Simulation summary

Q: What does HSE06 give for BaSrZr2O6 [I-42m, #121] (remark: doubtful: it includes the strain energy of another functional's geometry)?
A: The energy relative to the composition-weighted average of BaZrO3 and SrZrO3 in their I4/mcm forms is 7.591 meV atom⁻¹.